{"compound": "BiAgP2S6 (110)", "space_group": "P21", "method": "r2SCAN+rVV10", "surface energy per unit area [J m-2]": 0.30}
{"compound": "ordered Ga0.5Al1.5O3", "space_group": "Cm", "system": "Cl(i)", "method": "the study of a defect (r2SCAN, against HSE06's band edges)", "defect formation energy for a midgap Fermi level, minimized over the allowed atomic chemical potentials [eV]": 6.98, "formation energy of interstitial Cl at mid-gap, referenced to elemental Cl [eV]": 5.78}
{"compound": "RuMg2Si2", "space_group": "C2/m", "method": "r²SCAN", "formation energy [eV per atom]": -0.37}
{"compound": "SnCdAsP", "space_group": "I212121", "method": "r2SCAN+rVV10", "shear modulus G [GPa]": 28, "Young's modulus [GPa]": 73}
{"compound": "AlLiKRbAs2 (010)", "space_group": "Cmce", "method": "HSE06, as a correction to r2SCAN+rVV10", "ionization potential from the HSE06 hybrid functional [eV]": 1.83, "hybrid-functional (HSE06) electron affinity at the most stable facet [eV]": -0.42}
{"compound": "V4Os", "space_group": "I4/m", "method": "a learned potential", "lowest two-atom swap energy from a machine-learned potential (MLIP-relaxed cells, no DFT relaxation) [eV]": 0.35, "MLIP energy of the most stable alternative ordering relative to the crystal (smallest cells, or any cell if clearly below the crystal, relaxed with the MLIP but not DFT) [meV atom⁻¹]": -19}
{"compound": "HfCuCsTe3 (010)", "space_group": "Cmcm", "method": "r2SCAN+rVV10", "surface energy per unit area [J m-2]": 0.34}
{"compound": "Ta4Cu2O11 (110)", "space_group": "C2/c", "method": "r2SCAN+U", "surface energy per unit area [J m-2]": 1.20}
{"compound": "Fe2Ge", "space_group": "P-3m1", "method": "r²SCAN", "shear modulus G [GPa]": 72, "Young's modulus [GPa]": 184}
{"compound": "GeTa4Mo4Se15", "space_group": "Cm", "method": "r²SCAN", "cell volume per atom [Å³/atom]": 22.6}
{"compound": "NdKTe2", "space_group": "R-3m", "method": "r²SCAN", "remark": "4f moments left out", "net magnetization [μB/atom]": 0.00}
{"compound": "Ni2La4O9", "space_group": "P42/nnm", "method": "r²SCAN", "calculated density [g/cm³]": 7.14, "energy relative to competing phases [meV atom⁻¹]": 91, "cohesive energy of the solid [eV per atom]": 6.17}
{"compound": "Sn6AlIn11Zn5MnSb24", "space_group": "P1", "method": "r²SCAN", "cell volume per atom [Å³/atom]": 33.2}
{"compound": "Ti6CaC3O6", "space_group": "P-31m", "method": "r²SCAN", "shear modulus G [GPa]": 92, "Young's modulus [GPa]": 228}
{"compound": "RbTeOF5", "space_group": "P1", "method": "r²SCAN", "calculated density [g/cm³]": 4.11, "energy relative to competing phases [meV atom⁻¹]": 1, "cohesive energy of the solid [eV per atom]": 3.54}
{"compound": "Ga2MoO6", "space_group": "P42/mnm", "method": "r2SCAN+rVV10", "formation energy [eV per atom]": -2.07}